Calculated properties

Crystal & Symmetry & experimental value & Functional & Computed band gap E$_{g}$ [eV] \\
\hline
Zn$_{2}$TiO$_{4}$ & Imma & Zn2TiO4 (cubic inverse spinel, Fd-3m): optical gap = 3.56 eV (direct Tauc plot, phase assigned within multiphase powder, diffuse reflectance Tauc plot) & HSE06 & 3.16 \\
BaMgHgF6 & Imma & - & HSE06 & 4.56 \\
C$_{14}$H$_{18}$O$_{3}$ & P1 & - & HSE06 & 5.38 \\
C$_{13}$H$_{14}$F$_{2}$N$_{6}$O$_{2}$ & P-1 & - & HSE06 & 5.34 \\